DFT results

RbAg₂Cl₃ (rubidium silver chloride), film, in (010) orientation,, thickness t ≈ 8 Å (ordered-cell indices), Au substitution at the outermost Ag sites by PBEsol => ionization potential 5.09 eV
BaAg₂SiSe₂Te₂ in Fmm2, (110) face, 7.3 Å thick by PBEsol+SOC => ionization potential 5.24 eV
ZrW₂O₈ (zirconium tungsten oxide), 2D form by HSE06 => ionization potential 10.12 eV
ordered Mg₀.₅Hg₀.₅I in R3̄m, (112̄0) face, 6.1 Å thick by LDA => ionization potential 6.15 eV